Calculated properties

compound	system	functional	remark	surface stress along the cell's 5.01 Å edge (positive if tensile) [N/m]	surface stress perpendicular to the cell's 5.01 Å edge (positive if tensile) [N/m]	magnitude of the shear surface stress along the cell's 5.01 Å edge [N/m]
free-standing HfO₂ slab (parent phase: polar orthorhombic Pca21, orientation: (001), cation layers: 8)	polar c axis, F⁻ adsorption on the positive face and F-for-O substitution on the negative face, 1 of each per 26 Å² surface cell	r²SCAN+rVV10	not checked against measurements	2.02	-0.49	2.57